Computed values

a 5-layer MoSe2 stack with AbA CaC AbA BcB CaC stacking (site order: bottom to top, uppercase = anion) was studied in r2SCAN+rVV10, where its lattice constant (fixed at the monolayer value) equals 3.302 Å, its potential step (top vacuum minus bottom vacuum) equals -99.8 mV and its vertical 2D polarization (up is positive) equals -0.884 pC/m.
I transfer to the surface (SiH2I2* → SiH2I* + I*) on the Si-terminated TaSi2(10-12) slab with a preadsorbed Cl layer of 9.2 atoms nm⁻² (in-plane cell area 1.53 nm²) was studied in rev-vdW-DF2 (remark: this method missed its lab check on clean surfaces' barriers; the layer has a lower arrangement that the search missed; the barrier may be too high, as the path starts above the reactants' lowest state; the surface itself rearranges; counts from the reactant's rearranged layer; the top may be too high, as its layer is in a higher form than the reactant's; may include a further rebuilding of the surface; the layer is metastable; DFT didn't follow the whole path; it binds differently on the clean surface), where its coverage-induced shift of the transition-state energy from its clean-surface value, both relative to the gas phase equals 3.19 eV.